First-principles data

interstitial K in organosilicate glass (SiCOH), CH3/Si = 1/3, charge +1, mean over cells by r2SCAN (remark: the glass is a bond-switching model) → Bader charge of potassium (K) at the beginning of the diffusion hop 0.92 e, initial-state total magnetic moment for migration 0 Bohr magnetons, nearest-neighbour distance of K in the initial state of migration 2.77 Å, strain energy of the glass in the initial state of migration 0.26 eV